DFT results

HSE06 ΔSCF on r2SCAN geometries gives an O atom (neighbours Zn at 1.99 Å (which has 4 O), In at 2.01 Å (5 O), In at 2.18 Å (6 O); 3.32 Å from the defect) at an O vacancy (charge 0; the missing O was bonded to 1 In and 3 Zn; nearest metals Zn at 1.6 Å, In at 1.7 Å, Zn at 1.8 Å, Zn at 2.8 Å and Zn at 3.3 Å) in InGaZnO4 (amorphous) (remark: not checked against measurements; a learned potential made the glass; includes a lasting rearrangement of the glass) an O 1s XPS binding energy shift vs. the mean over O atoms in the defect-free film of -0.56 eV. HSE06 ΔSCF on r2SCAN+rVV10 geometries predicts that an O atom (in H3OSi; bonded to H and Si; accepting an H bond from O, donating an H bond to O) of the adsorbed product of the step O-SiH2I* + H2O → O-SiH2(OH)* + HI (earlier: SiH2I2 binds at O-H and loses I as HI) on amorphous SiO2 with 4.1 OH per nm² (coverage 0.69 per nm²) (remark: not checked against measurements; one small patch, and a learned potential made the glass; the surface is metastable, as it has a lower form; the product may have lower forms) has an oxygen 1s core-electron binding energy shift (ΔCEBE) from O bonded to 2 H in gaseous H2O of -1.56 eV.